When Sc substituting for Ga in spinel ZnGa2O4 (Fd-3m) (1 in 8) is calculated with PET-OMat-S (machine-learned potential), the substitution energy E_sub is -3.70 eV.
We ran r2SCAN on AgScSrTe3 (Cmcm) and found that its formation energy is -1.28 eV/atom.